Simulation summary

We ran r²SCAN on Y2Pd3AgSn4 in P-4m2 and found that its unscreened plasma frequency is 4.99 eV, its Fermi velocity v_F (rms) is 7.19 ×10⁵ m/s, its product of resistivity and mean free path is 14.7 ×10⁻¹⁶ Ω m², its minimum unscreened plasma frequency is 4.56 eV, its largest intraband plasma frequency is 5.19 eV and its best-axis ρλ is 13.6 ×10⁻¹⁶ Ω m².
When Rh3ZnIn3 in R-3m, #166 is calculated with r²SCAN, the unscreened plasma frequency is 3.93 eV, the Fermi velocity v_F (rms) is 5.33 ×10⁵ m/s, the product of resistivity and mean free path is 18.5 ×10⁻¹⁶ Ω m², the minimum unscreened plasma frequency is 3.81 eV, the largest intraband plasma frequency is 3.98 eV and the best-axis ρλ is 18.3 ×10⁻¹⁶ Ω m².
We ran r²SCAN on V12MnGe3 in Pmmm, #47 and found that its unscreened plasma frequency is 2.35 eV, its Fermi velocity v_F (rms) is 1.88 ×10⁵ m/s, its product of resistivity and mean free path is 18.2 ×10⁻¹⁶ Ω m², its minimum unscreened plasma frequency is 2.19 eV, its largest intraband plasma frequency is 2.43 eV and its best-axis ρλ is 17.3 ×10⁻¹⁶ Ω m².
We ran r2SCAN+U on Bi2MnPd3O8 in P-1, #2 and found that its unscreened plasma frequency is 1.98 eV, its Fermi velocity v_F (rms) is 2.67 ×10⁵ m/s, its product of resistivity and mean free path is 39.8 ×10⁻¹⁶ Ω m², its minimum unscreened plasma frequency is 0.51 eV, its largest intraband plasma frequency is 3.14 eV and its best-axis ρλ is 18.8 ×10⁻¹⁶ Ω m².
When Fe2Sn3 in P-4c2, #116 is calculated with r²SCAN, the unscreened plasma frequency is 0.52 eV, the Fermi velocity v_F (rms) is 1.76 ×10⁵ m/s, the product of resistivity and mean free path is 340 ×10⁻¹⁶ Ω m², the minimum unscreened plasma frequency is 0.46 eV, the largest intraband plasma frequency is 0.55 eV and the best-axis ρλ is 319 ×10⁻¹⁶ Ω m².
When Mo3Co3C in Fd-3m, #227 is calculated with r²SCAN, the unscreened plasma frequency is 2.37 eV, the Fermi velocity v_F (rms) is 1.72 ×10⁵ m/s, the product of resistivity and mean free path is 17.8 ×10⁻¹⁶ Ω m² and the degree of spin polarization of the current is 25 %.
When ScPdAgIn in F-43m, #216 is calculated with r²SCAN, the unscreened plasma frequency is 4.99 eV, the Fermi velocity v_F (rms) is 5.78 ×10⁵ m/s and the product of resistivity and mean free path is 11.9 ×10⁻¹⁶ Ω m².
We ran r²SCAN on TiPd3Au4 in Immm, #71 and found that its unscreened plasma frequency is 4.12 eV, its Fermi velocity v_F (rms) is 5.33 ×10⁵ m/s, its product of resistivity and mean free path is 16.7 ×10⁻¹⁶ Ω m², its minimum unscreened plasma frequency is 3.00 eV, its largest intraband plasma frequency is 4.63 eV and its best-axis ρλ is 13.4 ×10⁻¹⁶ Ω m².
When La6AgSe5 in C2/m, #12 is calculated with r2SCAN+rVV10, the unscreened plasma frequency is 2.16 eV, the Fermi velocity v_F (rms) is 2.92 ×10⁵ m/s, the product of resistivity and mean free path is 33.3 ×10⁻¹⁶ Ω m², the minimum unscreened plasma frequency is 1.99 eV, the largest intraband plasma frequency is 2.32 eV and the best-axis ρλ is 29.1 ×10⁻¹⁶ Ω m².
We ran r²SCAN on YMg8Zn4 in I4/mmm, #139 and found that its unscreened plasma frequency is 4.77 eV, its Fermi velocity v_F (rms) is 7.55 ×10⁵ m/s, its product of resistivity and mean free path is 17.7 ×10⁻¹⁶ Ω m², its minimum unscreened plasma frequency is 4.14 eV, its largest intraband plasma frequency is 5.84 eV and its best-axis ρλ is 12.9 ×10⁻¹⁶ Ω m².
We ran r²SCAN on Ta2V3Sn in P6_3/mmc, #194 and found that its unscreened plasma frequency is 2.80 eV, its Fermi velocity v_F (rms) is 1.94 ×10⁵ m/s, its product of resistivity and mean free path is 13.5 ×10⁻¹⁶ Ω m², its minimum unscreened plasma frequency is 2.69 eV, its largest intraband plasma frequency is 3.00 eV and its best-axis ρλ is 12.5 ×10⁻¹⁶ Ω m².
When Ba2Ag3In6 in P-62m, #189 is calculated with r²SCAN, the unscreened plasma frequency is 2.98 eV, the Fermi velocity v_F (rms) is 4.90 ×10⁵ m/s, the product of resistivity and mean free path is 28.8 ×10⁻¹⁶ Ω m², the minimum unscreened plasma frequency is 2.31 eV, the largest intraband plasma frequency is 3.99 eV and the best-axis ρλ is 14.9 ×10⁻¹⁶ Ω m².